With DFT-HSE06, we obtain for CdSnS2 [#186] a computed minimum direct band gap of 2.046 eV.